At the HISS level, a single H2O inserted as an intact molecule or an OH pair into a low-density (4.75 g/cm³) a-InGaZnO4 model (at a site beside a void where it rests at charge 0 as two hydroxyls, with O bonded to Zn at 2.08 Å, Zn at 2.13 Å, Zn at 2.16 Å, and O bonded to Zn at 1.99 Å, In at 2.12 Å) (remark: a learned potential made the glass; not checked against measurements, and a related check on crystals missed; one site in one model) shows an energy of the hydroxyl pair with respect to the undissociated molecule of -1.20 eV.

At the hybrid DFT (HSE06) level, one added water molecule (whole or as two hydroxyls) in amorphous In-Ga oxide (In:Ga = 1:1) (at a site beside a void where it rests at charge 0 as two hydroxyls, with O bonded to In at 2.13 Å, In at 2.21 Å, and O bonded to In at 2.13 Å, In at 2.14 Å) (remark: a learned potential made the glass; not checked against measurements, and a related check on crystals missed; one site in one model) shows an energy of the hydroxyl pair with respect to the undissociated molecule of -0.55 eV.